| Formula | Symmetry | Theory | ΔHf [eV atom⁻¹] |
|---|---|---|---|
| Ag(HF2)F3 | P-1 | r²SCAN+rVV10 | -1.12 |
| CsPrHgSe3 | Cmcm | r²SCAN+rVV10 | -1.46 |